Q: What does r²SCAN give for KCaBO3 (No. 15)?
A: The net spin moment is 0.00 μB/atom.